Formula  Symmetry  Method  Result
monoclinic yttrium iridium oxide Y<sub>5</sub>Ir<sub>2</sub>O<sub>12</sub>  No. 12  r2SCAN  average on-site harmonic force constant for yttrium 201 N/m; average on-site harmonic force constant for iridium 647 N/m; average on-site harmonic force constant for oxygen 185 N/m
triclinic KPr(SO<sub>4</sub>)<sub>2</sub>  No. 2  r2SCAN  average on-site harmonic force constant for potassium 48 N/m; average on-site harmonic force constant for praseodymium 186 N/m; average on-site harmonic force constant for sulfur 1237 N/m; average on-site harmonic force constant for oxygen 361 N/m
antiperovskite Ca<sub>3</sub>SbN  -  r2SCAN  average on-site harmonic force constant for calcium 90 N/m; average on-site harmonic force constant for antimony 71 N/m; average on-site harmonic force constant for nitrogen 121 N/m
SrCaTe2  P4/mmm  r²SCAN+rVV10  average on-site harmonic force constant for strontium 78 N/m; average on-site harmonic force constant for calcium 48 N/m; average on-site harmonic force constant for tellurium 70 N/m
AgSc(SeO4)2  C2/m  r2SCAN  average on-site harmonic force constant for silver 44 N/m; average on-site harmonic force constant for scandium 237 N/m; average on-site harmonic force constant for selenium 931 N/m; average on-site harmonic force constant for oxygen 262 N/m
melilite-type Sr<sub>2</sub>ZnSi<sub>2</sub>O<sub>7</sub>  -  r2SCAN  average on-site harmonic force constant for strontium 111 N/m; average on-site harmonic force constant for zinc 201 N/m; average on-site harmonic force constant for silicon 748 N/m; average on-site harmonic force constant for oxygen 292 N/m
Sr3SeS2  P-3m1  r²SCAN+rVV10  average on-site harmonic force constant for strontium 84 N/m; average on-site harmonic force constant for selenium 83 N/m; average on-site harmonic force constant for sulfur 78 N/m
NbFeRuGa  F-43m  r2SCAN  average on-site harmonic force constant for niobium 231 N/m; average on-site harmonic force constant for iron 159 N/m; average on-site harmonic force constant for ruthenium 244 N/m; average on-site harmonic force constant for gallium 153 N/m
ZnWO4  P2/c  r2SCAN  average on-site harmonic force constant for zinc 123 N/m; average on-site harmonic force constant for tungsten 748 N/m; average on-site harmonic force constant for oxygen 259 N/m
double perovskite NaLa<sub>2</sub>RuO<sub>6</sub>  -  r2SCAN  average on-site harmonic force constant for sodium 95 N/m; average on-site harmonic force constant for lanthanum 167 N/m; average on-site harmonic force constant for ruthenium 562 N/m; average on-site harmonic force constant for oxygen 167 N/m
orthorhombic lithium oxide LiO<sub>3</sub>  No. 44  r2SCAN  average on-site harmonic force constant for lithium 37 N/m; average on-site harmonic force constant for oxygen 290 N/m
hexagonal intermetallic Zr<sub>6</sub>CoGa<sub>2</sub>  No. 189  r2SCAN  average on-site harmonic force constant for zirconium 114 N/m; average on-site harmonic force constant for cobalt 96 N/m; average on-site harmonic force constant for gallium 100 N/m
monoclinic Pr<sub>2</sub>Ta<sub>2</sub>O<sub>7</sub>Cl<sub>2</sub>  No. 12  r2SCAN  average on-site harmonic force constant for praseodymium 202 N/m; average on-site harmonic force constant for tantalum 506 N/m; average on-site harmonic force constant for oxygen 213 N/m; average on-site harmonic force constant for chlorine 83 N/m
rhombohedral titanium ruthenium antimonide Ti<sub>2</sub>Ru<sub>3</sub>Sb<sub>2</sub>  No. 160  r2SCAN  average on-site harmonic force constant for titanium 156 N/m; average on-site harmonic force constant for ruthenium 222 N/m; average on-site harmonic force constant for antimony 218 N/m
hexagonal cesium potassium aluminum antimonide Cs<sub>6</sub>K<sub>3</sub>AlSb<sub>4</sub>  No. 194  r²SCAN+rVV10  average on-site harmonic force constant for cesium 22 N/m; average on-site harmonic force constant for potassium 26 N/m; average on-site harmonic force constant for aluminum 102 N/m; average on-site harmonic force constant for antimony 55 N/m
monoclinic Ga<sub>2</sub>Te<sub>2</sub>Se  No. 9  r²SCAN+rVV10  average on-site harmonic force constant for gallium 133 N/m; average on-site harmonic force constant for tellurium 111 N/m; average on-site harmonic force constant for selenium 118 N/m